Computed values

crystal, case, method, remark, maximum cross section σ_max of the sole O K-edge absorption peak [Mb]
low-density amorphous InGaZnO4 (4.75 g/cm³), "O atom (of a hydroxyl; neighbours Ga at 1.87 Å (which has 4 O), Ga at 1.90 Å (4 O); H at 1.000 Å; 1.0 Å from the defect) at interstitial H (charge +1; as a hydroxyl; nearest metals Ga at 2.5 Å, Ga at 2.5 Å, Zn at 2.6 Å, In at 2.9 Å and In at 3.2 Å), broadened by 1 eV, energy scale aligned to the experimental peak of ZnO", LAK with a full core hole on r²SCAN geometries, not checked against measurements; a learned potential made the glass; the structure isn't a minimum in HSE06, 1.59